{"compound": "CuBa2N2", "space_group": "I4/mmm", "method": "r²SCAN", "reflectance at 450 nm [%]": 18, "reflectance at 550 nm [%]": 16, "reflectance at 633 nm [%]": 15, "reflectance at 650 nm [%]": 15}
{"compound": "In5ZnY6", "space_group": "Cmmm", "method": "r²SCAN", "reflectance at 450 nm [%]": 60, "reflectance at 550 nm [%]": 58, "reflectance at 633 nm [%]": 60, "reflectance at 650 nm [%]": 61}
{"compound": "Bi2Ag3Pd4", "space_group": "P-3m1", "method": "r²SCAN", "reflectance at 450 nm [%]": 47, "reflectance at 550 nm [%]": 52, "reflectance at 633 nm [%]": 53, "reflectance at 650 nm [%]": 54}
{"compound": "Ni16Zr6Si7", "space_group": "Fm-3m", "method": "r²SCAN", "reflectance at 450 nm [%]": 49, "reflectance at 550 nm [%]": 55, "reflectance at 633 nm [%]": 55, "reflectance at 650 nm [%]": 54}
{"compound": "LaYZn2Ga2", "space_group": "P-3m1", "method": "r²SCAN", "reflectance at 450 nm [%]": 41, "reflectance at 550 nm [%]": 48, "reflectance at 633 nm [%]": 50, "reflectance at 650 nm [%]": 51}
{"compound": "GaVTi2", "space_group": "P4/mmm", "method": "r²SCAN", "reflectance at 450 nm [%]": 56, "reflectance at 550 nm [%]": 52, "reflectance at 633 nm [%]": 53, "reflectance at 650 nm [%]": 54}
{"compound": "Sc2MgZn5", "space_group": "Amm2", "method": "r²SCAN", "reflectance at 450 nm [%]": 52, "reflectance at 550 nm [%]": 54, "reflectance at 633 nm [%]": 60, "reflectance at 650 nm [%]": 61}
{"compound": "Pd6RhFe", "space_group": "P4/mmm", "method": "r²SCAN", "reflectance at 450 nm [%]": 68, "reflectance at 550 nm [%]": 70, "reflectance at 633 nm [%]": 70, "reflectance at 650 nm [%]": 70}
{"compound": "Y3RhAu2In3", "space_group": "P-62m", "method": "r²SCAN", "reflectance at 450 nm [%]": 44, "reflectance at 550 nm [%]": 51, "reflectance at 633 nm [%]": 53, "reflectance at 650 nm [%]": 51}
{"compound": "MgCa8", "space_group": "I4/mmm", "method": "r²SCAN", "reflectance at 450 nm [%]": 70, "reflectance at 550 nm [%]": 78, "reflectance at 633 nm [%]": 79, "reflectance at 650 nm [%]": 79}
{"compound": "Sn2ZnHo", "space_group": "P4/nmm", "method": "r²SCAN", "reflectance at 450 nm [%]": 60, "reflectance at 550 nm [%]": 56, "reflectance at 633 nm [%]": 54, "reflectance at 650 nm [%]": 54}
{"compound": "Nb2TaC3", "space_group": "C2/m", "method": "r²SCAN", "reflectance at 450 nm [%]": 31, "reflectance at 550 nm [%]": 45, "reflectance at 633 nm [%]": 54, "reflectance at 650 nm [%]": 57}
{"compound": "SrMgPt2Zn2", "space_group": "P-3m1", "method": "r²SCAN", "reflectance at 450 nm [%]": 52, "reflectance at 550 nm [%]": 63, "reflectance at 633 nm [%]": 57, "reflectance at 650 nm [%]": 59}
{"compound": "BaPt2Cd4", "space_group": "P42/mnm", "method": "r²SCAN", "reflectance at 450 nm [%]": 50, "reflectance at 550 nm [%]": 55, "reflectance at 633 nm [%]": 65, "reflectance at 650 nm [%]": 64}
{"compound": "Zn2TiHf3", "space_group": "P4mm", "method": "r²SCAN", "reflectance at 450 nm [%]": 55, "reflectance at 550 nm [%]": 53, "reflectance at 633 nm [%]": 51, "reflectance at 650 nm [%]": 51}
{"compound": "Sn2In7Ca2", "space_group": "C2/m", "method": "r²SCAN", "reflectance at 450 nm [%]": 76, "reflectance at 550 nm [%]": 78, "reflectance at 633 nm [%]": 78, "reflectance at 650 nm [%]": 79}